Simulation summary

DD-PBE0 on HSE06 geometries predicts that a substitutional scandium atom in silicon (charge 0, spin 1/2, about Cs symmetry, nucleus: Sc with 4 Si at 2.61 to 2.67 Å, part of the defect, 2.67 Å from the atom with the most spin) (remark: not checked against measurements; sensitive to the k-mesh) has an eQV_zz/h at the ⁴⁵Sc nucleus of 1.21 MHz.